Simulation summary

When ThNi2Ge2 in I4/mmm, #139 (+1.5% biaxial strain in the (001) plane) is calculated with r²SCAN, the N(E) within ~0.2 eV of E_F is 0.514 states/eV per atom, the E(ε) − E(0) is 5.480 meV atom⁻¹ and the mean in-plane stress (negative in compression) is 3.400 GPa.

We ran r²SCAN on BeLa2Sb2Te in P-6m2 (at 3 GPa) and found that its m_e* is 0.52 m_e.

We ran GGA-PBE on ordered Hf0.4Ti0.6N in R-3m, #166 (+2% biaxial strain in the (0001) plane) and found that its average volume per atom is 10.8 Å³/atom.

When Na2SnWO6 in R-3, #148 (+0.75% biaxial strain in the (0001) plane) is calculated with PET-OMAD-S (machine-learned potential), the average volume per atom is 11.9 Å³/atom.

When LiGa3 in Pm-3m, #221 is calculated with MACE-MPA-0 (machine-learned potential), the average volume per atom is 17.0 Å³/atom.

When TiO2 in P6222, #180 (-2% biaxial strain in the (10-10) plane) is calculated with GFN1-xTB (tight binding), the E(ε) − E(0) is 3.481 meV atom⁻¹ and the mean in-plane stress (negative in compression) is -1.632 GPa.

When SrNi3O4 in R-3c, #167 is calculated with PBE+U, the maximum local spin moment is 1.740 Bohr magnetons.

When Ta3FeS6 in P6322 (-0.5% uniaxial strain along [0001]) is calculated with r²SCAN, the N(E) within ~0.4 eV of E_F is 0.228 states/eV per atom, the spin polarization P close to the Fermi level is 25.91 % and the maximum local spin moment is 0.906 Bohr magnetons.